DFT results

At the HISS level, O vacancy with added N near the amorphous Al2O3/amorphous InGaZnO4 interface (distance from interface 1 into the amorphous InGaZnO4: 2.4 Å) (remark: one site in one model; a metastable level in HSE06; the glass itself may hold the carrier; includes a wider rearrangement of the stack; the same calculation in HSE06 missed its lab check) shows an E_t − E_v (+1/0), a-InGaZnO4 of 2.57 eV.
At the r2SCAN meta-GGA level, an O vacancy with added 2 H near the interface of amorphous SiO2 on amorphous InGaZnO4 (model 2) (5.7 Å into the amorphous SiO2 from interface 2) (remark: one site in one model; one charge is only metastable; the passivant doesn't stay bonded at the defect; includes a wider rearrangement of the stack; an unsure charge correction; the same calculation in HSE06 missed its lab check) shows an E_t − E_v (+4/+2), a-InGaZnO4 of 1.99 eV.
At the HSE06 hybrid DFT level, an O vacancy with added H near the interface of amorphous HfO2 on amorphous InGaZnO4 (1.1 Å into the amorphous HfO2 from interface 1) (remark: one site in one model; a metastable level; the passivant doesn't stay bonded at the defect; includes a wider rearrangement of the stack; its depth differs with its charge; this method missed its lab check) shows an E_t − E_v (+2/+1), a-InGaZnO4 of 1.68 eV.